Calculated properties

formula; space group; system; method; remark; result
V5Se2S2; C2/m; -; GGA-PBEsol; -; V/N 14 Å3/atom
Nb-V-Mo compound NbVMo6; P4/mmm; Re on the Mo site (Re_Mo) (site 2 of 3), 1 in 24; HSE06 hybrid DFT; -; average DOS within approximately ±0.4 eV of the Fermi level 0.397 states/eV per atom
LiNd2O3H; Immm; (010) surface, 7.3 Å film; GGA-PBEsol; -; surface energy γ 1.0 J/m^2
Y2AgSe (yttrium silver selenide); Cmcm; (001) surface, 8.3 Å film; r2SCAN meta-GGA; -; vacuum work function 3.2 eV
CaCuPtGe2; I-4m2; Hf substituting for Ca, 1 in 5; r2SCAN meta-GGA; -; substitutional energy 1.3 eV
CaLaPd2As2 (calcium lanthanum palladium arsenide); P-3m1; (11-20) surface, 4.3 Å film; GGA-PBEsol; -; vacuum work function 4.1 eV
TeAsCl; P3m1; sheet, 1 layer; HSE06+D3(BJ); -; "calculated minimum direct band gap 2.714 eV; hole effective mass mh* harmonically averaged over directions 0.815 m_0"
Sb7As; Fmm2; -; r2SCAN+D3(BJ); -; V/N 29 Å3/atom
NpAsS; P4/nmm; neutral S-on-As antisite, 24-atom cell, from the pure elements; SevenNet-l3i5 (machine-learned potential); -; formation enthalpy -0.3 eV
Cr2Al3; P4132; (001) surface, 8.1 Å film; GGA-PBEsol; doubtful; vacuum work function 4.3 eV
Ca3Sb2P; P6_3; -; LDA+SOC; -; average DOS within approximately ±0.4 eV of the Fermi level 0.210 states/eV per atom
Ru-Co-Ni-Al compound RuCoNiAl; -; (100) slab, about 7 Å thick, with Ir for the outermost Al; HSE12s; -; calculated bandgap 0.0 eV